DFT results

Calculations on Y8GeAs3Te3 in R-3m with r2SCAN+rVV10 yield a per-atom electron population of the occupied Y(4d) states of 2.0, a per-atom electron population of the occupied Ge(4s) states of 1.4, a band center ε_4s − E_F of occupied Ge states of -8.35 eV, a per-atom electron population of the occupied Ge(4p) states of 3.3, a band center ε_4p − E_F of occupied Ge states of -1.87 eV and a per-atom electron population of the occupied As(4s) states of 1.5.
With r2SCAN+rVV10, we obtain for Sn2PaK3S6 in C2/m a calculated direct gap E_g,dir with spin-orbit coupling included of 1.19 eV.
Calculations on SrPO3F in P21/c with r²SCAN yield a ∂E_g/∂p of 94.5 meV/GPa, a calculated V(dE_g/dV) of -5.28 eV, a calculated slope of the minimum direct gap vs. ln(V/V_0) of -5.59 eV and an inverse volume compressibility of 55.9 GPa.
Calculations on Zn4FeHf5 in P4/mmm with r²SCAN yield a per-atom electron population of the occupied Hf(5d) states of 3.5, a band center ε_5d − E_F of occupied Hf states of -2.10 eV, a per-atom electron population of the occupied Fe(3d) states of 6.9, a band center ε_3d − E_F of occupied Fe states of -1.84 eV, a per-atom electron population of the occupied Zn(3d) states of 9.9 and a band center ε_3d − E_F of occupied Zn states of -7.45 eV.
With r²SCAN, we obtain for CoMnTi in Imma a net magnetization of 1.0 μB/atom.
With r²SCAN, we obtain for Ga2ZnNi in Cmcm a lightness in the CIE L*a*b* color space of 81, a CIELAB a* of 0.00, a color parameter b* of -4 and a CIE 1976 a,b chroma of 4.
Calculations on NiEu2H6 in I4/mmm with r²SCAN yield an EFG tensor eigenvalue V_zz for Eu of -2.26 ×10²¹ V/m², a η of the EFG at Eu of 0.00, an unsigned quadrupole coupling constant (QCC) of Eu of 49.3 MHz, a highest pure quadrupole resonance frequency of europium of 14.8 MHz, an EFG tensor eigenvalue V_zz for Ni of -1.39 ×10²¹ V/m² and a η of the EFG at Ni of 0.00.
With r2SCAN+rVV10, we obtain for GaNiSr2 in R3m a 450 nm reflectance of 52 %, a 550 nm reflectance of 60 %, a 633 nm reflectance of 60 % and a 650 nm reflectance of 61 %.
Calculations on Cs4Ca3PuCl12 in Im-3m with r2SCAN+U yield a net magnetization of 0.3 μB/atom.
With r2SCAN shifted to the HSE06 gap, we obtain for K2Ge4O7 in P-3m1 a refractive index perpendicular to the c axis at 589 nm of 1.85 and a RI at 589 nm (along c) of 1.79.
With r²SCAN, we obtain for IrCoCr2 in I4/mmm an average Bader charge of Cr of 0.73 e, an average Bader charge of Co of -0.11 e and an average Bader charge of Ir of -1.35 e.
Calculations on double perovskite IrYbSr2O6 with HSE06 yield a calculated smallest direct gap of 1.02 eV.